DFT results

OFR2 gives tetragonal Zr3B2 (P4/mbm, tetragonal) a density of states within about 0.2 eV of the Fermi energy of 1.042 states/eV per atom.
rev-vdW-DF2 gives monoclinic Sb2STe2 (P2/m, monoclinic) (+1% uniaxial deformation along [010]) a strain energy of 0.497 meV atom⁻¹ and a uniaxial stress (+ tensile, − compressive) of 0.544 GPa.
PET-OMat-S+D3(BJ) (machine-learned potential) gives In2Ga5Sb7 (R3m) an average volume per atom of 30.5 Å3/atom.
DFT (PBEsol) predicts that tetragonal Gd2Ni2In (P4/mbm, tetragonal) has an average volume per atom of 19.5 Å3/atom.
vdW-DF-cx predicts that rhombohedral Sn3Cd4S3Se4 (R3m, rhombohedral) (remark: doubtful: it includes the strain energy of another functional's geometry) has a heat of formation of -0.58 eV/atom.
SOGGA11 predicts that trigonal W2CoPd2Si4 (P3m1, trigonal) has a density of states within about 0.2 eV of the Fermi energy of 0.652 states/eV per atom.
MN12-SX predicts that orthorhombic ZrS3 (Cmcm, orthorhombic) has a calculated band gap E_g of 2.02 eV. As measured, ZrS3 (monoclinic, P21/m) has an optical gap of 2.17 eV (single crystal, optical transmission).
r2SCAN meta-GGA predicts that D03 Fe3Ge has a calculated band gap E_g of 0.00 eV.
r2SCAN meta-GGA gives monoclinic Sc3VN4 (P2/c, monoclinic) a mean distance between the vanadium site and the 6 closest atoms of 2.163 Å.
MACE-MPA-0 (machine-learned potential) predicts that monoclinic HgInAs (C2/m, monoclinic) (+2.4% uniaxial deformation along [001]) (remark: doubtful) has a strain energy of 0.900 meV atom⁻¹ and a uniaxial stress (+ tensile, − compressive) of 0.426 GPa.
DFT-LDA gives monoclinic C2H6Zn (P2_1/c, monoclinic) (remark: without LO-TO splitting) an ω_max(Γ) of 3010 cm^-1.
r2SCAN meta-GGA gives cubic antiperovskite Ca3GeO (at p = 3 GPa) a threshold energy for strong absorption (10 per micrometer) of 1.097 eV, a reflectivity R(λ = 589 nm) of 33.81 %, an index of refraction at 589 nm of 3.257, an optical constant k at λ = 589 nm of 1.249, an index of refraction at 193 nm of 1.109 and an optical constant k at λ = 193 nm of 1.556.
HSE06 hybrid DFT gives tetragonal RbNa2MnO4 (I-4, tetragonal) a calculated band gap E_g of 3.41 eV.
HSEsol gives cubic TiPt2Al (Fm-3m, cubic) a density of states within about 0.2 eV of the Fermi energy of 0.591 states/eV per atom and an average Fermi velocity of 5.294 10⁵ m/s.
HSE06 hybrid DFT gives cubic Y3ZrO (Pm-3m, cubic) a density of states within about 0.2 eV of the Fermi energy of 0.893 states/eV per atom.
B1WC gives AgAuZnSiS4 (I-4) (+2% biaxial strain in the (001) plane, other dimensions held) a calculated minimum direct band gap of 1.734 eV.
DFT (PBEsol) predicts that trigonal BaMoWO6 (P-31c, trigonal) has an average volume per atom of 15.2 Å3/atom.
WC predicts that tetragonal LaAgAuGa2 (P4/nmm, tetragonal) has a calculated band gap E_g of 0.00 eV.
rev-vdW-DF2 gives trigonal Sn3S2Te4 (P3m1, trigonal) (+4.5% uniaxial deformation along [11-20]) an average Poisson strain of -2.978 %.
PET-OMat-S (machine-learned potential) predicts that rhombohedral MgPb3Se2Te2 (R3m, rhombohedral) (remark: without LO-TO splitting) has an ω_max(Γ) of 210 cm^-1.
DFT-LDA predicts that trigonal Mg2ZnSb2 (P3m1, trigonal) has a density of states within about 0.2 eV of the Fermi energy of 0.122 states/eV per atom.
DFT (PBEsol) gives orthorhombic La2CuSn6 (Amm2, orthorhombic) (biaxial ε_∥ = +1%, (001) plane) an average volume per atom of 26.4 Å3/atom.
HSE06 hybrid DFT predicts that CaZrN2 (R-3m) has a calculated minimum direct band gap of 2.131 eV, a modulus of rigidity (Hill average) of 135.2 GPa, a Young's modulus (Voigt–Reuss–Hill average) of 323.6 GPa, a C11 of 389.5 GPa, a C12 of 91.87 GPa and a C13 of 70.25 GPa.
DFT-LDA gives trigonal MgCd3SeTe3 (P3m1, trigonal) (biaxial ε_∥ = -3.6%, (0001) plane) an average volume per atom of 30.0 Å3/atom.